AlInSe3 (R3m, #160) / SevenNet-l3i5+D3(BJ) (machine-learned potential) / bulk modulus 34 GPa
Au2Ag2Pd (Pmmm, #47), SL with (m, n) = (1, 1) / EAM (force field) / bulk modulus 147 GPa
AuPtTaMg (P4mm, #99), SL with (m, n) = (1, 1) / PBEsol / bulk modulus 157 GPa
PtSnZr2 (C2/m, #12), SL with (m, n) = (2, 2) / PBEsol / bulk modulus 127 GPa
Heusler Co2FeGe (Fm-3m, #225) / PET-OMat-S (machine-learned potential) / bulk modulus 168 GPa
SrCaGe2N2 (P21/m), 2 + 2 superlattice / HSE06 / bulk modulus 78 GPa
TiHfO (P2/c, #13), SL with (m, n) = (2, 2) / SevenNet-0 (machine-learned potential) / bulk modulus 231 GPa
MoNbAs2 (Pc, #7), SL with (m, n) = (2, 2) / PBEsol / bulk modulus 189 GPa
MoCoIr2 (P4/mmm) / MACE-MPA-0 (machine-learned potential) / bulk modulus 319 GPa
ordered Hf0.5Ti0.5Cr2 (F-43m, #216), SL with (m, n) = (1, 1) / PET-OMat-S (machine-learned potential) / bulk modulus 194 GPa
MoCrMg2N4 (P-3m1, #164), SL with (m, n) = (2, 2) / PET-OMat-S (machine-learned potential) / bulk modulus 231 GPa
PdTeSe (P3m1, #156), SL with (m, n) = (3, 3) / rVV10 / bulk modulus 60 GPa
SnFe4Mn2Si (P4/mmm, #123), SL with (m, n) = (1, 1) / PET-OMat-S (machine-learned potential) / bulk modulus 169 GPa
SnNiGd (P6_3/mmc, #194) / PET-OMat-S (machine-learned potential) / bulk modulus 77 GPa
Cd2Pd3Ni3 (P-3m1, #164), SL with (m, n) = (2, 2) / MACE-MPA-0 (machine-learned potential) / bulk modulus 115 GPa
hcp Al (P63/mmc) / HSE06 / bulk modulus 79 GPa; vs experiment: Al (Fm-3m): bulk modulus = 75 GPa (adiabatic)